First-principles data

rhombohedral ScNiO2 in No. 166
functional: r²SCAN+U
calculated density: 4.40 g/cm³

tetragonal rutile SnO2
functional: r2SCAN
calculated density: 6.90 g/cm³
cohesive energy (E_coh): 4.85 eV per atom
experiment: density 7 g/cm³ (tetragonal), cohesive energy 4.76 eV per atom (heats of formation)

beta-MgH2 in No. 205
functional: r2SCAN
calculated density: 1.59 g/cm³
E_compound − E_competing phases: 37 meV per atom
cohesive energy (E_coh): 2.36 eV per atom
experiment: MgH2 (P42/mnm): cohesive energy 2.27 eV per atom; MgH2 (rutile, P42/mnm): density 1.419 g/cm³ (X-ray)

Cs2AgScF6 in P4/mmm
functional: r2SCAN
calculated density: 4.75 g/cm³
E_compound − E_competing phases: 32 meV per atom

orthorhombic AuCsTe in No. 51
functional: PBE
calculated density: 5.89 g/cm³
E_compound − E_competing phases: -53 meV per atom
cohesive energy (E_coh): 2.79 eV per atom

tetragonal ScRbSiO4 in No. 82
functional: r2SCAN
calculated density: 2.79 g/cm³
E_compound − E_competing phases: 33 meV per atom
cohesive energy (E_coh): 6.07 eV per atom

orthorhombic AlOsY in No. 62, treated as non-magnetic
functional: r2SCAN
calculated density: 8.83 g/cm³
cohesive energy (E_coh): 5.75 eV per atom
density of states at the Fermi level: 0.63 per eV per atom

orthorhombic HgTe in No. 62
functional: r²SCAN+rVV10
calculated density: 8.42 g/cm³
cohesive energy (E_coh): 1.71 eV per atom
experiment: HgTe (F-43m): cohesive energy 295 kJ/mol (heats of formation); HgTe (cubic, F-43m): density 8120 kg/m³

trigonal ZrLiCsF6 in No. 149
functional: r2SCAN
calculated density: 3.41 g/cm³
cohesive energy (E_coh): 5.13 eV per atom

Pb4CuO5 in P422
functional: r2SCAN
calculated density: 7.91 g/cm³
E_compound − E_competing phases: 120 meV per atom
cohesive energy (E_coh): 3.97 eV per atom

tetragonal Na3PO4 in No. 121
functional: r2SCAN
calculated density: 2.52 g/cm³
E_compound − E_competing phases: 37 meV per atom
cohesive energy (E_coh): 4.58 eV per atom
experiment: Na3PO4 (P-421c): cohesive energy 3550.7 kJ/mol (298 K)

double perovskite ZrMgLa2O6
functional: r2SCAN
calculated density: 6.13 g/cm³
E_compound − E_competing phases: 4 meV per atom
cohesive energy (E_coh): 6.83 eV per atom

monoclinic FeFrF3 in No. 15
functional: r²SCAN+U
calculated density: 5.77 g/cm³
E_compound − E_competing phases: 19 meV per atom

CsPb in C2/c
functional: r2SCAN
calculated density: 5.51 g/cm³
E_compound − E_competing phases: 10 meV per atom
cohesive energy (E_coh): 2.15 eV per atom

RbLiFe2O4 in Pma2
functional: r2SCAN
calculated density: 3.73 g/cm³
E_compound − E_competing phases: 37 meV per atom
cohesive energy (E_coh): 4.70 eV per atom

zinc-blende MgSe in F-43m
functional: PBEsol
calculated density: 3.28 g/cm³
experiment: MgSe (rock salt, Fm-3m): density 4.21 g/cm³

Mg3Co5B2 in Pbam, no spin
functional: r2SCAN
calculated density: 5.85 g/cm³
cohesive energy (E_coh): 4.13 eV per atom
density of states at the Fermi level: 0.544 per eV per atom

orthorhombic AlTlF4 in No. 63
functional: r2SCAN
calculated density: 5.74 g/cm³
E_compound − E_competing phases: 20 meV per atom
cohesive energy (E_coh): 4.77 eV per atom
experiment: AlTlF4 (phase not stated): density 6.1 g/cm³

stannite Cu2CdSnS4 in I-42m
functional: r2SCAN
calculated density: 4.76 g/cm³
E_compound − E_competing phases: 4 meV per atom
cohesive energy (E_coh): 3.52 eV per atom
experiment: density 4.75 g/cm³ (tetragonal, experimental)

Fe2WAl in Fm-3m
functional: r2SCAN
calculated density: 10.50 g/cm³
cohesive energy (E_coh): 5.33 eV per atom
density of states at the Fermi level: 0.36 per eV per atom

orthorhombic ReSrO3 in No. 62
functional: r2SCAN
calculated density: 8.58 g/cm³
E_compound − E_competing phases: 62 meV per atom
cohesive energy (E_coh): 5.88 eV per atom

K2MnAuF8 in C2/m
functional: r²SCAN+U+rVV10
calculated density: 4.30 g/cm³
E_compound − E_competing phases: 38 meV per atom

Zr2TiAl in Fm-3m
functional: PBE
calculated density: 5.36 g/cm³
E_compound − E_competing phases: 127 meV per atom
cohesive energy (E_coh): 5.44 eV per atom
density of states at the Fermi level: 0.80 per eV per atom

orthorhombic LuPbKF6 in No. 38
functional: PBE
calculated density: 6.50 g/cm³
cohesive energy (E_coh): 4.83 eV per atom